barium iron cobalt phosphide BaFeCoP2 (space group I-4m2), (100) surface, 7.4 Å thick film by LDA (remark: doubtful: it includes the strain energy of another functional's geometry) => surface energy 1.77 J/m2
Mg-Ag-In compound Mg2Ag3In (space group P-3m1), (10-10) surface, 12.2 Å thick film by r2SCAN => surface energy 0.93 J/m2
Sc-Pt-Ni-Au compound Sc4PtNi2Au (space group R-3m), (11-20) surface, 9.1 Å thick film by PET-OMat-S (machine-learned potential) => surface energy 1.09 J/m2
Rh-Pt-Al compound Rh3PtAl4 (space group P4/mmm), (110) surface, 8.3 Å thick film by HSE06 (remark: doubtful: it includes the strain energy of another functional's geometry) => surface energy 1.86 J/m2
Zr-Pd-Zn-Al compound Zr2Pd4ZnAl (space group P-3m1), (10-10) surface, 3.7 Å thick film by r2SCAN => surface energy 2.11 J/m2
Ga6SbAs5 (space group P31m), (10-10) surface, 6.1 Å film by r2SCAN => surface energy 0.64 J/m2
cesium rhenium oxide Cs3ReO4 (space group I-42m), (100) surface, 10.1 Å thick film by PBEsol => surface energy 0.30 J/m2
rhodium nickel boride Rh3NiB2 (space group C2/m), (100) surface, 5.5 Å thick film by PET-OMat-S (machine-learned potential) => surface energy 1.95 J/m2
BaSnF6 (barium hexafluorostannate) (space group Fm-3m), (001) surface, 4.5 Å thick film by LDA (remark: doubtful: it includes the strain energy of another functional's geometry) => surface energy 0.31 J/m2
YScN2 (space group I41/amd), (110) surface, 9.9 Å film by AM05 (remark: doubtful: it includes the strain energy of another functional's geometry) => surface energy 2.26 J/m2
ZrWCoSi2 (space group I-4m2), (100) surface, 7.5 Å film by BEEF-vdW (remark: doubtful: it includes the strain energy of another functional's geometry) => surface energy 2.11 J/m2
Co-Cu-Al compound Co2Cu2Al (space group R-3m), (10-11) surface, 6.6 Å thick film by PBEsol => surface energy 1.91 J/m2
Mg3NiIn3Ge2 (space group P-62m), (10-10) surface, 12.5 Å film by MACE-MPA-0 (machine-learned potential) => surface energy 0.52 J/m2
TlInF3 (space group I4/mmm), (100) surface, 8.6 Å film by LDA (remark: doubtful: it includes the strain energy of another functional's geometry) => surface energy 0.37 J/m2
vanadium selenide V5Se4 (space group I4/m), (110) surface, 13.0 Å thick film by PBEsol => surface energy 0.73 J/m2
Ti-Co-Ga compound Ti2CoGa (space group P4/mmm), (110) surface, 9.8 Å thick film by WC (remark: doubtful: it includes the strain energy of another functional's geometry) => surface energy 1.83 J/m2
Sc3Se2S(001) (space group Immm), 5.7 Å thick film by HSE06 (remark: doubtful: it includes the strain energy of another functional's geometry) => surface energy 0.71 J/m2
MgRh2Si (space group Cmcm), (001) surface, 17.5 Å film by r2SCAN => surface energy 2.00 J/m2
scandium tin oxide Sc6Sn2O (space group P-3m1), (0001) surface, 10.2 Å thick film by HSE06 (remark: doubtful: it includes the strain energy of another functional's geometry) => surface energy 1.24 J/m2
MgY3Pd2CuAl2 (space group Amm2), (110) surface, 7.5 Å film by LDA (remark: doubtful: it includes the strain energy of another functional's geometry) => surface energy 1.67 J/m2
cesium platinum oxide Cs3PtO4 (space group I4/mmm), (100) surface, 10.1 Å thick film by HSE06 (remark: doubtful: it includes the strain energy of another functional's geometry) => surface energy 0.34 J/m2
Na2ZnSiSe4(100) (space group I-4), 10.0 Å thick film by r2SCAN (remark: doubtful: it includes the strain energy of another functional's geometry) => surface energy 0.32 J/m2
V4C2PS(11-20) (space group P-6m2), 7.6 Å thick film by PBEsol => surface energy 2.47 J/m2
NaGeP (space group P63mc), (11-20) surface, 7.2 Å film by LDA (remark: doubtful: it includes the strain energy of another functional's geometry) => surface energy 0.86 J/m2
V-Rh compound VRh3 (space group P63/mmc), (0001) surface, 6.4 Å thick film by r2SCAN => surface energy 2.50 J/m2
LaMn2SiN(100) (space group Cmcm), 5.7 Å thick film by PBEsol (remark: not the ground state) => surface energy 1.99 J/m2
hafnium silicide Hf3Si (space group I4/mmm), (100) surface, 6.2 Å thick film by PBEsol => surface energy 1.83 J/m2
Ti-Ir-Au compound TiIrAu (space group C2/m), (100) surface, 17.4 Å thick film by PBEsol => surface energy 2.18 J/m2
CsZnBr3 (space group C2/m), (110) surface, 7.7 Å film by TPSS (remark: doubtful: it includes the strain energy of another functional's geometry) => surface energy 0.05 J/m2
strontium palladium silicide SrPdSi3 (space group I4mm), (100) surface, 4.3 Å thick film by PBEsol => surface energy 1.06 J/m2
Ag2SnSTe2 (space group Cmc21), (100) surface, 6.6 Å film by PET-OMat-S (machine-learned potential) => surface energy 0.09 J/m2
Cs2CaClI3 (space group Immm), (010) surface, 9.1 Å film by HSEsol (remark: doubtful: it includes the strain energy of another functional's geometry) => surface energy 0.14 J/m2